{"formula": "Ge(111) terminated with one F per outermost Ge atom", "case": "etch step (*Ge)2GeF2 + Cl2(g) → (*Ge)GeClF2 + *GeCl (Cl2 breaking the Ge-Ge back bond; once the site has reacted with 1 F2), 1.25 nm² cell", "xc": "ωB97M-V//r2SCAN+rVV10", "remark": "not checked against measurements; an adsorbed atom starts beneath the surface", "E_ads before reaction (negative = bound) [eV]": -0.23, "product energy relative to the isolated reactants, at the most favourable site found [eV]": -1.69}
{"formula": "(101) face of α-cristobalite (SiO2) bearing 4.9 single silanols (≡Si–OH) per square nanometre", "case": "reaction Ge-O-H* + Zr(NMe2)4 → Ge-O-Zr(NMe2)3* + HNMe2 (next cycle's ligand exchange; following O-H* + GeCl4 → O-GeCl3* + HCl and then O-GeCl3* + H2O → O-GeCl2(OH)* + HCl and then O-GeCl2(OH)* + H2O → O-GeCl(OH)2* + HCl and then O-GeCl(OH)2* + H2O → O-Ge(OH)3* + HCl; the grafted Ge is bonded to one O of the surface), 1.63 nm² cell", "xc": "r2SCAN+rVV10", "remark": "not checked against measurements", "adsorption energy E_ads of the reactant (negative = exothermic) [eV]": -1.65, "reaction energy from separated reactants to separated products [eV]": -1.39, "overall reaction energy at the most favourable site found (isolated reactants → isolated products) [eV]": -1.58, "net energy change for adsorption plus surface reaction, starting from separated reactants and excluding product desorption [eV]": -2.02, "desorption energy of the gas-phase product [eV]": 0.62}
{"formula": "amorphous Si3N4 with 4.3 NH2 and 4.3 NH per nm²", "case": "etch step (*N)SiF3 + H2O(g) → *NH + SiF3(OH)(g) (H2O breaking the last Si-N back bond; once the site has reacted with 2 HF), at the Si that starts bonded to F at 1.58, F at 1.58, F at 1.58 and N at 1.67 Å, whose 1.67 Å bond breaks, 1.16 nm² cell", "xc": "r2SCAN+rVV10", "remark": "not checked against measurements; one patch of a glass that a learned potential made; one site of one small amorphous model; the surface is metastable, as it has a lower form", "adsorption energy E_ads before reaction (negative = exothermic) [eV]": -0.51}
{"formula": "unpassivated Al(111) surface", "case": "reaction CoCp2 → Co(C5H5)* + C5H5* (dissociative adsorption), 1.10 nm² cell", "xc": "RPBE//r2SCAN+rVV10", "remark": "not checked against measurements", "E_ads before reaction (negative = bound) [eV]": -0.03, "reaction energy with the separated reactants as the zero of energy, to the product [eV]": -0.38, "energy change from the separated reactants to the product, at the best site located [eV]": -0.76}
{"formula": "H-terminated InN(0001)-(2×2) with N adatoms", "case": "reaction Zn(C2H5)2(g) + H* → ZnC2H5* + C2H6(g) (exchange with a surface group; the molecule's C atom bonds to the surface group's H atom, and the rest of the molecule stays on the surface) at a surface N adatom, 1.30 nm² cell", "xc": "HSE06-D3(BJ)//r2SCAN+rVV10", "remark": "not checked against measurements", "E_ads before reaction (negative = bound) [eV]": -1.04, "reaction energy from separated reactants to separated products [eV]": -0.99, "E_rxn with the gaseous product still adsorbed, relative to the separated reactants [eV]": -1.38, "desorption energy of the gaseous product [eV]": 0.39}
{"formula": "otherwise clean AlN(10-10)", "case": "reaction B(C2H5)3(g) + NH2* → NH(B(C2H5)2)* + C2H6(g) (exchange with a surface group; the two bonds swap partners) at a surface Al atom, a neighbouring N bears H, 1.23 nm² cell", "xc": "RPBE//r2SCAN+rVV10", "remark": "not checked against measurements", "adsorption energy E_ads of the reactant (negative = exothermic) [eV]": -0.44, "reaction energy from separated reactants to separated products [eV]": -1.08, "net energy change for adsorption plus surface reaction, starting from separated reactants and excluding product desorption [eV]": -0.89, "desorption energy of the gas-phase product [eV]": -0.20}
{"formula": "dimerized Si0.5Ge0.5(100)-(2×1) with all dimer atoms singly capped by hydrogen", "case": "etch step (*Ge)2(*SiH)Ge• + XeF2(g) → (*Ge)2(*SiH)GeF + XeF(g) (the dangling bond taking F from XeF2), 1.22 nm² cell", "xc": "r2SCAN+rVV10", "remark": "not checked against measurements; one random arrangement of the alloy", "adsorption energy E_ads before reaction (negative = exothermic) [eV]": -0.23}
{"formula": "hydroxylated α-Al2O3(0001), with 15.3 bridging OH per nm²", "case": "reaction O-H* + InCp → O-In* + CpH (first ligand exchange), 1.37 nm² cell", "xc": "rev-vdW-DF2//r2SCAN+rVV10", "remark": "not checked against measurements", "adsorption energy E_ads of the reactant (negative = exothermic) [eV]": -0.48, "reaction energy from separated reactants to separated products [eV]": 0.41, "overall reaction energy at the most favourable site found (isolated reactants → isolated products) [eV]": 0.01, "net energy change for adsorption plus surface reaction, starting from separated reactants and excluding product desorption [eV]": 0.11, "desorption energy of the gas-phase product [eV]": 0.30}